First-principles data

We ran r²SCAN+U on LiCoRuO4 (space group P4_122, No. 91) and found that its computed smallest direct band-gap energy Eg,dir is 1.36 eV.
We ran r²SCAN+rVV10 on Zn3TeSe2O4 (space group P2_1, No. 4) and found that its cell volume per atom is 17.9 Å^3/atom.